DFT results

Task: estimate the DD-PBE0 on HSE06 geometries result for Ir on Ga's site in zinc-blende GaAs (F-43m) (charge +1, spin 1/2, about C3v symmetry, nucleus: As with 1 Ir at 2.40 Å and 3 Ga at 2.48 Å, 2.4 Å from the atom with the most spin) (remark: sensitive to the k-mesh; rough, as it's sensitive to the k-mesh).
Answer: quadrupole coupling eQVzz/h of ⁷⁵As -18.8 MHz

Q: What does DD-PBE0 on HSE06 geometries give for the As–vacancy pair (V_Ge–As_Ge) in germanium (at the measured lattice, charge 0, spin 1/2, about Cs symmetry, nucleus: As with 3 Ge at 2.48 Å, part of the defect, 3.62 Å from the atom with the most spin) (remark: probably depends on the cell's size; sensitive to the k-mesh)?
A: The quadrupole coupling eQVzz/h of ⁷⁵As is -63.7 MHz and the net spin on the atom (in its Voronoi cell) is 0.005 electrons.